DFT results

| compound | functional | remark | formation energy when neutral (W-rich, with C from graphite) [eV] | formation energy when neutral (Se-rich, with C from graphite) [eV] |
|---|---|---|---|---|
| C_Se–V_Se complex with both defects in the same Se plane of free-standing monolayer 2H-WSe$_2$ | rev-vdW-DF2 | a lower bound, as the guest's own compounds aren't counted; not checked against measurements | 4.13 | 5.61 |